DFT results

compound  space group  theory  remark  formation energy per atom [eV/atom]  experiment
BaBiAgSSe2  Cmcm  SCAN  doubtful: it includes the strain energy of another functional's geometry  -0.98  -
Cd4Sn3GeAs8  C2  vdW-DF-cx  doubtful: it includes the strain energy of another functional's geometry  -0.05  -
SrPtZn  No. 129  PBEsol  -  -0.64  -
MgHfZn2  Fm-3m  r2SCAN+SOC  -  -0.15  -
IrGa4Al  I4/mcm  rev-vdW-DF2  doubtful: it includes the strain energy of another functional's geometry  -0.28  -
EuSeO3Cl  No. 62  PBEsol  -  -1.82  -
zirconium disulfide (ZrS2)  No. 166  r2SCAN+D3(BJ)-ATM  -  -1.87  ZrS2 (P-3m1): formation enthalpy = -135.3 kcal/mol (298 K)
Ca2Fe3RuSi2P2  C2  mBEEF  doubtful: it includes the strain energy of another functional's geometry  -0.57  -
Cu4Al3  No. 146  PET-MAD-S 1.6 (machine-learned potential)  -  -0.13  -
BaAu2F12  No. 115  vdW-DF-cx  -  -1.63  -
Fe2Al  No. 141  LDA  doubtful: it includes the strain energy of another functional's geometry  -0.21  -
NaAg2TlSe2  No. 164  SevenNet-0 (machine-learned potential)  -  -0.43  -
Al4GaN3As2  No. 1  r2SCAN  -  -0.81  -
CaSbF6  No. 148  HSE06  doubtful: it includes the strain energy of another functional's geometry  -2.86  -
Hf8Al  No. 139  OFR2  doubtful: it includes the strain energy of another functional's geometry  -0.07  -
La3InGa  No. 69  PET-MAD-S 1.6 (machine-learned potential)  -  -0.57  -
ZrTi3Se8  P-3m1  rev-vdW-DF2  -  -1.20  -
ordered Hf3Co2Si0.5Ge2.5  No. 8  r2SCAN  -  -0.67  -
Y2Pd5PtSi  No. 8  PBEsol  -  -0.95  -
X1-lanthanum oxyorthosilicate  -  r2SCAN+D3(BJ)-ATM  -  -3.64  -
K2PdTe2  No. 71  PET-OMat-S (machine-learned potential)  -  -0.83  -
MnCo5Ga4  No. 123  HSE06  doubtful: it includes the strain energy of another functional's geometry  -0.14  -
Pb5MgTeSe3S2  No. 107  N12  doubtful: it includes the strain energy of another functional's geometry  -0.46  -
Co2Ir3Al5  C2/m  r2SCAN  -  -0.84  -
TaW5  No. 12  r2SCAN  -  -0.07  -
Cd4FeOSe4  No. 82  r2SCAN+rVV10  doubtful: it includes the strain energy of another functional's geometry  -0.70  -
Sr4IrPd  No. 15  HSE06  doubtful: it includes the strain energy of another functional's geometry  -0.29  -
NaZnHgGaO4  No. 82  LDA  -  -1.56  -
LiMgH3  No. 148  vdW-DF-cx  doubtful: it includes the strain energy of another functional's geometry  -0.35  -
K3ScF6  No. 12  HSE06  -  -3.45  -
Sc5AsSe5  No. 12  N12  doubtful: it includes the strain energy of another functional's geometry  -1.51  -
ZrNbSe3Te  No. 6  revTPSS  doubtful: it includes the strain energy of another functional's geometry  -0.99  -